Simulation summary

When an F atom (in F3Si; bonded to Si; one of 3 alike) of reacted SiF4 (split into F3Si (on O) and F (on Si)) on dehydrated a-SiO₂ surface carrying free OH groups (1.4 per nm²) alongside strained, exposed Si atoms (coverage = 0.69/nm2) is calculated with PBEsol ΔSCF on r²SCAN+rVV10 geometries (remark: its lab check passed, but had no case like this; one small patch, and a learned potential made the glass; the surface is metastable, as it has a lower form; other products may be lower), the core-level F 1s binding energy (from the vacuum level of the adsorbate-free surface, calibrated to one measured line) is 693.17 eV.
When an F atom (no bond to the surface; accepting 3 H bonds from N) of reacted ClF3 (split into ClF2 (with no bond to the surface) and F (on N)) on β-Si3N4(0001) with 6.0 NH2 and 6.0 NH per nm² (coverage 0.67 per nm²) is calculated with HSE06 ΔSCF on r²SCAN+rVV10 geometries (remark: its lab check passed, but had no case like this; other products may be lower), the core-level F 1s binding energy (from the vacuum level of the adsorbate-free surface, calibrated to one measured line) is 687.35 eV.
We ran RPBE ΔSCF on r²SCAN+rVV10 geometries on an F atom (bonded to Ta, and to Rh of the surface; one of 2 alike) of intact adsorbed TaF5 on bare Rh(111) (coverage 1.01 per nm²) (remark: its lab check passed, but had no case like this) and found that its core-level F 1s binding energy (from the Fermi level, calibrated to one measured line) is 684.01 eV.
We ran RPBE ΔSCF on r²SCAN+rVV10 geometries on an F atom (in F3Si; bonded to Si) of reacted SiF4 (split into F3Si (on W) and F (on W)) on bare W(110) (coverage 0.88 per nm²) (remark: its lab check passed, but had no case like this; other products may be lower) and found that its core-level F 1s binding energy (from the Fermi level, calibrated to one measured line) is 685.80 eV.
We ran PBEsol ΔSCF on r²SCAN+rVV10 geometries on an F atom (in CF2; bonded to C; one of 2 alike) of reacted CF3 (split into CF2 (on Co and Si) and F (on Si)) on pristine CoSi₂(111) terminated by a complete Si–Co–Si triple layer (coverage = 0.91/nm2) (remark: its lab check passed, but had no case like this; other products may be lower) and found that its core-level F 1s binding energy (from the Fermi level, calibrated to one measured line) is 685.70 eV.
We ran PBEsol ΔSCF on r²SCAN+rVV10 geometries on an F atom (bonded to Ta; F-Ta 1.84 Å) of intact adsorbed TaF5 on clean Cu(111) (coverage = 1.14/nm2) (remark: its lab check passed, but had no case like this; a charge-transfer final state, so the main line may lie higher) and found that its core-level F 1s binding energy (from the Fermi level, calibrated to one measured line) is 685.60 eV.
We ran r²SCAN ΔSCF on r²SCAN+rVV10 geometries on a surface F atom (bonded to Si; level with the surface's top heavy atom; one of 9 alike) of Si(111) slab with every first-layer Si singly terminated by F (remark: an idealized termination) and found that its core-level F 1s binding energy (from the vacuum level, calibrated to one measured line) is 691.84 eV.
When an F atom (in F4Mo; bonded to Mo) of reacted MoF6 (split into F4Mo (on Mo) and 2 × F (on Mo)) on clean Mo(110) (coverage = 0.89/nm2) is calculated with RPBE ΔSCF on r²SCAN+rVV10 geometries (remark: its lab check passed, but had no case like this; other products may be lower), the core-level F 1s binding energy (from the Fermi level, calibrated to one measured line) is 683.86 eV.
When an F atom (bonded to Si) of intact adsorbed SiF4 on a-Al₂O₃ (7.2 F/nm²) (coverage = 0.90/nm2) is calculated with PBEsol ΔSCF on r²SCAN+rVV10 geometries (remark: its lab check passed, but had no case like this; one small patch, and a learned potential made the glass; the surface is metastable, as it has a lower form; at best metastable, as a reacted form is lower; a bond of the surface opens), the core-level F 1s binding energy (from the vacuum level of the adsorbate-free surface, calibrated to one measured line) is 693.23 eV.
We ran PBEsol ΔSCF on r²SCAN+rVV10 geometries on an F atom (in F4W; bonded to W; one of 2 alike) of reacted WF6 (split into F4W (on Si and Ti), F (on Si and Ti) and F (on Ti)) on clean C54 TiSi₂(001) surface (coverage = 0.64/nm2) (remark: its lab check passed, but had no case like this; the thin slab distorts; the surface is metastable, as it has a lower form; other products may be lower) and found that its core-level F 1s binding energy (from the Fermi level, calibrated to one measured line) is 684.60 eV.
We ran r²SCAN ΔSCF on r²SCAN+rVV10 geometries on an F atom (in C2F3O2; bonded to C; accepting an H bond from O; one of 3 alike) of the adsorbed product of the step OH* + CF3COOH → O2CCF3* + H2O on hydroxyl-covered MgO(111) bearing 13.1 bridge-bonded OH per nm² (coverage = 1.09/nm2) (remark: its lab check passed, but had no case like this; the product may have lower forms) and found that its core-level F 1s binding energy (from the vacuum level of the adsorbate-free surface, calibrated to one measured line) is 691.80 eV.
We ran RPBE ΔSCF on r²SCAN+rVV10 geometries on an F atom (in F3S; bonded to S; one of 3 alike) of reacted SF6 (split into F3S (on Ni) and 3 × F (on Al)) on bare NiAl(110) (coverage 1.08 per nm²) (remark: its lab check passed, but had no case like this; other products may be lower) and found that its core-level F 1s binding energy (from the Fermi level, calibrated to one measured line) is 686.16 eV.
We ran r²SCAN ΔSCF on r²SCAN+rVV10 geometries on an F atom (bonded to Mo; 2.1 Å above the adsorbate-free surface's top heavy atom) of intact adsorbed MoF6 on clean, distorted cubic TaN(100) surface (coverage = 0.65/nm2) (remark: its lab check passed, but had no case like this; the thin slab distorts; the surface is metastable, as it has a lower form; the slab is probably too thin, so it may be 0.4 eV off; at best metastable, as a reacted form is lower) and found that its core-level F 1s binding energy (from the Fermi level, calibrated to one measured line) is 683.39 eV.
We ran RPBE ΔSCF on r²SCAN+rVV10 geometries on an F atom (bonded to Si; one of 2 alike) of intact adsorbed SiF2 on O-covered Ir(111) (0.25 ML, fcc sites, 2×2) (coverage = 0.98/nm2) (remark: its lab check passed, but had no case like this; a bond of the surface opens) and found that its core-level F 1s binding energy (from the Fermi level, calibrated to one measured line) is 684.79 eV.
When an F atom (bonded to Mo, and to Ni of the surface) of intact adsorbed MoF6 on pristine NiSi(010) in the Pnma setting with b as the smallest lattice parameter (coverage = 0.89/nm2) is calculated with r²SCAN ΔSCF on r²SCAN+rVV10 geometries (remark: its lab check passed, but had no case like this; the thin slab distorts; the surface is metastable, as it has a lower form; partly dissociated, with a bond stretched by over 18%; at best metastable, as a reacted form is lower), the core-level F 1s binding energy (from the Fermi level, calibrated to one measured line) is 684.32 eV.
When an F atom (bonded to Ga of the surface; F-surface Ga 1.86 Å) of reacted NF3 (split into NO (with O from the slab, on O), F (on In and Zn) and 2 × F (on Ga)) on bare amorphous InGaZnO4 (coverage 0.86 per nm²) is calculated with HSE06 ΔSCF on r²SCAN+rVV10 geometries (remark: its lab check passed, but had no case like this; one small patch, and a learned potential made the glass; other products may be lower), the core-level F 1s binding energy (from the vacuum level of the adsorbate-free surface, calibrated to one measured line) is 690.12 eV.